Calculated properties

- near-interface C_O defect in a-Al<sub>2</sub>O<sub>3</sub>/In<sub>2</sub>O<sub>3</sub>(001) (bixbyite), 6.2 Å deep in bixbyite-phase In<sub>2</sub>O<sub>3</sub>, relative to interface 1: DFT (r2SCAN) (remark: one site in one model; includes a wider rearrangement of the stack; an unsure charge correction; its depth differs with its charge; the same calculation in HSE06 missed its lab check) charge-transition level (+6/+2) above the valence band edge of bixbyite In<sub>2</sub>O<sub>3</sub> 1.55 eV